Relaxed structures from a DFT study of an adlayer of dmap on Al-terminated Ni2Al3(10-11)

They can include metastable forms and reference structures, such as a clean host or a free molecule. Learned potentials proposed many of the starting structures, and made any amorphous part.

A slab (Al60C30H72N6Ni30O6), relaxed in rev-vdW-DF2 with the first 50 atoms held:
204
Lattice="11.7163 0 0 -5.5533 10.3166 0 0 0 30" pbc="T T F"
Al 5.361 1.13 6
Al 1.908 3.193 6
Al -1.546 5.256 6
Al 6.716 7.32 6
Al 3.262 9.383 6
Al 2.685 0.572 6.107
Al 8.154 1.882 6.054
Al -0.769 2.635 6.107
Al 4.7 3.946 6.054
Al 7.493 4.698 6.107
Al 1.246 6.009 6.054
Al 4.039 6.762 6.107
Al -2.208 8.072 6.054
Al 0.585 8.825 6.107
Al 6.055 10.136 6.054
Ni 9.837 0.777 7.418
Ni 6.383 2.841 7.418
Ni 2.929 4.904 7.418
Ni -0.524 6.967 7.418
Ni -3.978 9.031 7.418
Ni 7.162 0.221 7.528
Ni 3.708 2.284 7.528
Ni 0.254 4.348 7.528
Ni -3.2 6.411 7.528
Ni 5.063 8.474 7.528
Al 2.598 0.427 8.839
Al -0.856 2.49 8.839
Al 7.407 4.553 8.839
Al 3.953 6.617 8.839
Al 0.499 8.68 8.839
Al 5.391 1.179 8.892
Al 8.184 1.932 8.946
Al 1.937 3.243 8.892
Al 4.73 3.995 8.946
Al -1.517 5.306 8.892
Al 1.276 6.059 8.946
Al 6.746 7.369 8.892
Al -2.178 8.122 8.946
Al 3.292 9.433 8.892
Al 6.085 10.185 8.946
Ni 7.074 0.074 10.257
Ni 3.62 2.138 10.257
Ni 0.166 4.201 10.257
Ni -3.287 6.264 10.257
Ni 4.975 8.328 10.257
Ni 0.945 1.582 10.366
Ni 9.207 3.645 10.366
Ni 5.753 5.708 10.366
Ni 2.299 7.771 10.366
Ni -1.155 9.835 10.366
Al 8.127 1.809 11.644
Al 1.164 5.98 11.614
Al -2.209 7.987 11.607
Al -0.841 2.475 11.695
Al 1.941 3.334 11.678
Al 4.633 3.845 11.665
Al 7.397 4.524 11.663
Al 3.958 6.692 11.722
Al 6.83 7.432 11.669
Al 6.001 10.04 11.714
Al 2.656 0.494 11.784
Al 5.413 1.238 11.763
Al 0.539 8.737 11.812
Al 3.321 9.481 11.806
Al -1.515 5.302 11.877
Ni 5.631 5.583 13.038
Ni 3 5.008 13.137
Ni -3.961 9.16 13.206
Ni -1.285 9.613 13.228
Ni 9.962 0.834 13.298
Ni 0.911 1.358 13.259
Ni 6.395 2.959 13.34
Ni 9.104 3.472 13.257
Ni -0.517 7.015 13.289
Ni 2.188 7.595 13.313
Al 6.437 7.501 14.234
Al 7.968 1.497 14.328
Al 2.077 3.137 14.275
Al 7.539 4.949 14.294
Al 1.032 5.583 14.256
Al -2.537 7.671 14.26
Al 5.329 1.084 14.422
Al -0.629 2.757 14.352
Al 4.652 4.045 14.609
Al 3.483 9.29 14.56
Al 3.996 6.618 14.658
Al 0.513 8.734 14.711
Al 2.629 0.384 14.819
Al -1.568 5.23 14.852
Al 6.07 10.119 14.957
O 4.081 1.095 15.847
O 4.29 5.363 16.106
O 1.353 0.031 16.244
O 4.659 9.622 16.208
H 1.293 6.236 16.332
H 4.911 2.846 16.503
O 0.386 8.804 16.48
H 8.435 1.605 16.619
O -1.597 5.337 16.632
H -3.022 7.779 16.612
H 6.948 6.053 16.705
H 2.212 10.246 16.77
C 4.264 2.042 16.929
H -0.042 3.183 16.932
H 2.793 3.645 16.927
H -1.936 9.184 16.92
H 2.105 2.025 17.118
H 5.783 7.346 17.133
H 2.449 7.368 17.082
C 8.444 0.675 17.216
C 1.501 6.831 17.24
C -2.81 8.624 17.292
C 9.835 0.11 17.37
C 2.952 2.66 17.391
C 4.987 5.372 17.394
C 6.145 6.342 17.405
H 5.886 0.761 17.487
H 10.577 0.925 17.452
H 6.924 3.084 17.472
H 9.301 3.654 17.535
H 5.355 4.355 17.525
H -0.575 7.241 17.457
C 0.377 7.802 17.491
H 6.781 8.928 17.547
C -4.02 9.528 17.451
C -1.635 4.428 17.713
C -0.293 3.716 17.866
C 5.116 1.363 18.003
H 0.513 4.442 18.043
H 1.619 6.106 18.042
H 8.037 0.907 18.203
H -2.511 8.166 18.243
H 6.585 6.381 18.412
H 4.479 0.649 18.543
H 1.014 1.007 18.525
H 2.946 2.79 18.482
H 3.159 5.029 18.494
H 3.699 8.68 18.483
C 6.825 3.06 18.569
C 4.067 5.631 18.608
H 3.762 6.689 18.618
C 1.65 0.121 18.687
H 2.694 0.487 18.749
H -0.299 2.983 18.683
H -3.017 5.704 18.7
C 4.316 9.579 18.658
H -0.273 9.31 18.826
H 6.743 4.09 18.936
C 0.478 8.514 18.854
H 1.472 9.013 18.941
H 5.35 9.253 18.876
N 5.64 2.307 18.98
H 7.753 2.64 18.986
C -2.057 5.235 18.964
H -1.337 6.063 19.128
H 9.702 1.954 19.19
H -4.133 7.808 19.596
H 1.073 5.807 19.814
N 3.739 10.292 19.809
N 4.719 5.278 19.887
C 9.865 1.289 20.043
N -4.308 9.876 19.982
H 3.776 3.413 20.125
H 5.471 7.239 20.121
N 0.178 7.72 20.056
N -2.259 4.45 20.195
H 2.221 7.111 20.215
H 6.659 0.943 20.29
H 10.949 1.251 20.265
C 5.866 1.722 20.293
C -3.786 8.56 20.315
H 7.458 5.077 20.431
C 1.195 6.734 20.39
H -2.677 8.51 20.354
H -0.205 3.998 20.458
H 4.935 1.28 20.68
C 3.947 4.335 20.688
C 5.063 6.419 20.722
H 1.202 1.506 20.795
H 9.353 1.749 20.9
H 3.283 8.564 20.902
C 1.6 0.507 21.029
H 6.178 2.515 20.991
C -1.074 4.336 21.034
H 2.974 4.757 21.026
C 8.379 4.975 21.017
H -0.821 9.336 20.962
C 3.802 9.518 21.033
H 2.704 0.608 21.151
C -0.043 8.598 21.2
H 4.189 6.806 21.284
H -4.17 8.274 21.307
H 4.845 9.31 21.363
H -0.815 5.302 21.518
H -3.09 5.966 21.466
H 5.821 6.126 21.467
H 1.114 6.462 21.452
H 0.868 9.157 21.507
H 4.521 4.075 21.591
H -1.259 3.601 21.834
H 8.176 4.279 21.85
H 3.293 10.075 21.837
H 1.177 0.181 21.992
H -0.389 8.003 22.06

A slab (Al60Ni30), relaxed in rev-vdW-DF2 with the first 50 atoms held:
90
Lattice="11.7163 0 0 -5.5533 10.3166 0 0 0 30" pbc="T T F"
Al 5.361 1.13 6
Al 1.908 3.193 6
Al -1.546 5.256 6
Al 6.716 7.32 6
Al 3.262 9.383 6
Al 2.685 0.572 6.107
Al 8.154 1.882 6.054
Al -0.769 2.635 6.107
Al 4.7 3.946 6.054
Al 7.493 4.698 6.107
Al 1.246 6.009 6.054
Al 4.039 6.762 6.107
Al -2.208 8.072 6.054
Al 0.585 8.825 6.107
Al 6.055 10.136 6.054
Ni 9.837 0.777 7.418
Ni 6.383 2.841 7.418
Ni 2.929 4.904 7.418
Ni -0.524 6.967 7.418
Ni -3.978 9.031 7.418
Ni 7.162 0.221 7.528
Ni 3.708 2.284 7.528
Ni 0.254 4.348 7.528
Ni -3.2 6.411 7.528
Ni 5.063 8.474 7.528
Al 2.598 0.427 8.839
Al -0.856 2.49 8.839
Al 7.407 4.553 8.839
Al 3.953 6.617 8.839
Al 0.499 8.68 8.839
Al 5.391 1.179 8.892
Al 8.184 1.932 8.946
Al 1.937 3.243 8.892
Al 4.73 3.995 8.946
Al -1.517 5.306 8.892
Al 1.276 6.059 8.946
Al 6.746 7.369 8.892
Al -2.178 8.122 8.946
Al 3.292 9.433 8.892
Al 6.085 10.185 8.946
Ni 7.074 0.074 10.257
Ni 3.62 2.138 10.257
Ni 0.166 4.201 10.257
Ni -3.287 6.264 10.257
Ni 4.975 8.328 10.257
Ni 0.945 1.582 10.366
Ni 9.207 3.645 10.366
Ni 5.753 5.708 10.366
Ni 2.299 7.771 10.366
Ni -1.155 9.835 10.366
Al 8.104 1.799 11.64
Al 4.651 3.861 11.641
Al 1.194 5.925 11.643
Al -2.257 7.989 11.639
Al 6.005 10.05 11.641
Al 2.611 0.447 11.714
Al -0.843 2.511 11.714
Al 7.419 4.574 11.713
Al 3.965 6.638 11.714
Al 0.511 8.702 11.715
Al 5.415 1.219 11.769
Al 1.961 3.282 11.77
Al -1.494 5.345 11.769
Al 6.769 7.409 11.77
Al 3.316 9.473 11.77
Ni 0.832 1.394 13.203
Ni 9.095 3.456 13.204
Ni 5.64 5.52 13.203
Ni 2.187 7.584 13.204
Ni -1.268 9.645 13.205
Ni 9.886 0.857 13.27
Ni 6.431 2.921 13.269
Ni 2.978 4.986 13.271
Ni -0.476 7.046 13.27
Ni -3.932 9.109 13.269
Al 7.983 1.597 14.416
Al 4.53 3.659 14.416
Al 1.075 5.722 14.418
Al -2.38 7.784 14.413
Al 5.882 9.846 14.414
Al 2.723 0.638 14.47
Al 5.346 1.106 14.474
Al -0.729 2.7 14.471
Al 1.893 3.17 14.477
Al 7.534 4.766 14.464
Al -1.558 5.231 14.474
Al 4.079 6.829 14.469
Al 6.701 7.295 14.475
Al 0.625 8.891 14.469
Al 3.247 9.36 14.474
